{"compound": "VZnGa₂", "space_group": "I-4m2, no. 119", "method": "DFT-HSE06", "computed band gap Eg [eV]": 0.0}
{"compound": "CdSc₂Zr", "space_group": "P4/mmm, no. 123", "system": "+2.25% biaxial strain parallel to (001), zero out-of-plane strain", "method": "DFT-HSE06", "computed band gap Eg [eV]": 0.0}
{"compound": "WMn2B4", "space_group": "Immm", "system": "+4.5% biaxial strain in the (010) plane", "method": "DFT (LDA)", "computed band gap Eg [eV]": 0.0}
{"compound": "La₄CoAg₂", "space_group": "C2/m, no. 12", "method": "DFT-r2SCAN", "computed band gap Eg [eV]": 0.0}
{"compound": "ZrTaNb₆", "space_group": "Amm2, no. 38", "method": "DFT-HSE06", "computed band gap Eg [eV]": 0.0}
{"compound": "Li₂BaCrO₄", "space_group": "I-42m, no. 121", "system": "↑↓↑↓ spin order", "method": "PBEsol+U", "computed band gap Eg [eV]": 1.8}
{"compound": "VHf₂TaSi₄", "space_group": "Pmmm, no. 47", "method": "revTPSS", "computed band gap Eg [eV]": 0.0}
{"compound": "ordered TlCd₀.₅Zn₀.₅F₃", "space_group": "Fm-3m, no. 225", "method": "MN12-SX", "computed band gap Eg [eV]": 5.1}